Computed values

[harmonic transition-state theory on RPBE//rev-vdW-DF2] reaction Co(iPr-dad)2* → Co(CH3CH(CH3)NCHCNCH(CH3)CH3)(iPr-dad)* + H* on Si-terminated CoSi2(111) precovered with 16.1 Si per nm², 1.49 nm² cell, iPr-dad: 1,4-diisopropyl-1,4-diazabutadiene (remark: the barrier may be too high, as the path starts above the reactants' lowest state; may be too fast, as any rise to the separated fragments isn't counted; the reactant is unbound in this method, so this means little): log10 of the forward rate constant in s⁻¹ (200 °C) = 0.6, log10 of the forward rate constant in s⁻¹ (300 °C) = 2.7, log10 of the forward rate constant in s⁻¹ (400 °C) = 4.1
[harmonic transition-state theory on rev-vdW-DF2] the reaction CH3OH* → CH2OH* + H* on Mo/Si-terminated tetragonal MoSi2(110) (remark: this method missed its lab check on barriers; the barrier may be too low, as DFT didn't follow the whole path): log10 of the forward rate constant in s⁻¹ (200 °C) = 0.6, log10 of the forward rate constant in s⁻¹ (300 °C) = 2.7, log10 of the forward rate constant in s⁻¹ (400 °C) = 4.2, log10 of the backward rate constant in s⁻¹ (300 °C, per site at unit coverages) = 6.3, log10 of the reaction probability per collision from the gas (300 °C) = -6.3
[harmonic transition-state theory on r²SCAN+rVV10//rev-vdW-DF2] reaction Ru(C2H5)Cp(CO)2* + O* → Ru(C2H5)(CO)2* + cyclo[CH(O)CHCHCHCH]* on Ru(0001) precovered with 5.0 O per nm², periodic surface cell of 1.59 square nanometres (remark: the same calculation in rev-vdW-DF2 missed its lab check on clean surfaces' barriers; the barrier may be too high, as the path starts above the reactants' lowest state; only an estimate, as no saddle converged; may be too fast, as any rise to the separated fragments isn't counted): log10 of the forward rate constant in s⁻¹ (200 °C, per site at unit coverages) = -8.4, log10 of the forward rate constant in s⁻¹ (300 °C, per site at unit coverages) = -4.5, log10 of the forward rate constant in s⁻¹ (400 °C, per site at unit coverages) = -1.7
[harmonic transition-state theory on RPBE//rev-vdW-DF2] reaction Rh(MeCp)(chd)* + O* → Rh(chd)* + cyclo[C(CH3)(O)CHCHCHCH]* on Rh(211), chd: 1,3-cyclohexadiene (remark: an adsorbate's ring lies on the surface, and has nearly left its metal; the barrier may be too low, as DFT didn't follow the whole path; only an estimate, as no saddle converged): log10 of the forward rate constant in s⁻¹ (200 °C, per site at unit coverages) = 0.7, log10 of the forward rate constant in s⁻¹ (300 °C, per site at unit coverages) = 2.9, log10 of the forward rate constant in s⁻¹ (400 °C, per site at unit coverages) = 4.4
[harmonic transition-state theory on optB88-vdW//rev-vdW-DF2] bond-breaking step (CH3)2NNH2* → CH3N(CH2)NH2* + H* on chlorine-precovered molybdenum (110), 8.0 Cl nm⁻², periodic surface cell of 1.12 square nanometres (remark: the same calculation in rev-vdW-DF2 missed its lab check on clean surfaces' barriers; the layer rearranges into a higher form than its reference, and a lower one may exist; the barrier may be too high, as the path starts above the reactants' lowest state; may be too fast, as any rise to the separated fragments isn't counted): log10 of the forward rate constant in s⁻¹ (200 °C) = 0.9, log10 of the forward rate constant in s⁻¹ (300 °C) = 2.7, log10 of the forward rate constant in s⁻¹ (400 °C) = 4.0
[harmonic transition-state theory on r²SCAN+rVV10//rev-vdW-DF2] Me-amd elimination, SiH2N(C(CH3)(NCH3))(CH3)* → Me-amd* + SiH2*, on Ni/Si-terminated NiSi(010) (b < a < c axis convention), Me-amd: N,N'-dimethylacetamidinate (remark: the same calculation in rev-vdW-DF2 missed its lab check on barriers): log10 of the forward rate constant in s⁻¹ (200 °C) = 8.0, log10 of the forward rate constant in s⁻¹ (300 °C) = 8.9, log10 of the forward rate constant in s⁻¹ (400 °C) = 9.5, log10 of the backward rate constant in s⁻¹ (300 °C, per site at unit coverages) = 0.7
[harmonic transition-state theory on RPBE//rev-vdW-DF2] breakdown of CHC(O)CCHCO already adsorbed on iridium (100) into CHCC(CH)O* and CO*: log10 of the forward rate constant in s⁻¹ (200 °C) = 10.8, log10 of the forward rate constant in s⁻¹ (300 °C) = 11.2, log10 of the forward rate constant in s⁻¹ (400 °C) = 11.5, log10 of the backward rate constant in s⁻¹ (300 °C, per site at unit coverages) = 0.7
[harmonic transition-state theory on optB88-vdW//rev-vdW-DF2] the reaction Ni(tmeda)Cl2* → Ni(tmeda)Cl* + Cl* on Al/Ni-terminated NiAl(110) precovered with 21.9 Ni per nm², 1.64 nm² cell, tmeda: tetramethylethylenediamine (remark: the same calculation in rev-vdW-DF2 missed its lab check on clean surfaces' barriers; the program warned about an electronic state; an adsorbed state may be short-lived; may be too fast, as any rise to the separated fragments isn't counted; further bonds break past the saddle): log10 of the forward rate constant in s⁻¹ (200 °C) = 12.2, log10 of the forward rate constant in s⁻¹ (300 °C) = 12.3, log10 of the forward rate constant in s⁻¹ (400 °C) = 12.4
[harmonic transition-state theory on RPBE//rev-vdW-DF2] reaction Hf(N(CH3)2)3Cp(NH)* → Hf(N(CH3)2)2Cp(NH)* + N(CH3)2* on Hf/N-terminated HfN(100): log10 of the forward rate constant in s⁻¹ (200 °C) = 9.6, log10 of the forward rate constant in s⁻¹ (300 °C) = 10.2, log10 of the forward rate constant in s⁻¹ (400 °C) = 10.6, log10 of the backward rate constant in s⁻¹ (300 °C, per site at unit coverages) = 0.6
[harmonic transition-state theory on optB88-vdW//rev-vdW-DF2] step Al(N(CH3)2)3* ⟶ Al(N(CH3)2)2* + N(CH3)2* over Al-terminated RuAl(100) bearing 16.1 × 10¹⁴ O atoms cm⁻², periodic surface cell of 1.61 square nanometres (remark: the same calculation in rev-vdW-DF2 missed its lab check on clean surfaces' barriers; the surface itself rearranges; the layer rearranges into a lower form than its reference; counts from the reactant's rearranged layer; the top may be too high, as its layer is in a higher form than the reactant's; may include a further rebuilding of the surface; only an estimate, as no saddle converged; may be too fast, as any rise to the separated fragments isn't counted): log10 of the forward rate constant in s⁻¹ (200 °C) = -5.4, log10 of the forward rate constant in s⁻¹ (300 °C) = -2.0, log10 of the forward rate constant in s⁻¹ (400 °C) = 0.3
[harmonic transition-state theory on rev-vdW-DF2] reaction Cu(P(CH3)3)(Cp)* → Cu(P(CH3)3)* + (Cp)* on Al-terminated θ-CuAl2(001) precovered with 3.3 (Cp) per nm², periodic surface cell of 1.83 square nanometres (remark: this method missed its lab check on clean surfaces' barriers; the barrier may be far too high, as the path may not begin at the reactant's lowest pose; the surface itself rearranges; the layer rearranges into a higher form than its reference, and a lower one may exist; the search may have missed a lower arrangement of the layer; may be too fast, as any rise to the separated fragments isn't counted): log10 of the forward rate constant in s⁻¹ (200 °C) = 5.6, log10 of the forward rate constant in s⁻¹ (300 °C) = 6.5, log10 of the forward rate constant in s⁻¹ (400 °C) = 7.1
[harmonic transition-state theory on RPBE//rev-vdW-DF2] the reaction Zr(CH3NCH2)(N(CH3)2)* → Zr(N(CH3)2)* + CH3NCH2* on Al-terminated D023-ZrAl3(110): log10 of the forward rate constant in s⁻¹ (200 °C) = 3.5, log10 of the forward rate constant in s⁻¹ (300 °C) = 5.4, log10 of the forward rate constant in s⁻¹ (400 °C) = 6.7, log10 of the backward rate constant in s⁻¹ (300 °C, per site at unit coverages) = 10.3